DFT results

Task: estimate the DFT-PBEsol result for neutral V_Sn (site 2 of 4) in SnC [R3m, No. 160] (32-atom simulation cell).
Answer: mean outward shift of the defect site's first shell of neighbours 0.167 Å and largest shift of a host atom 0.227 Å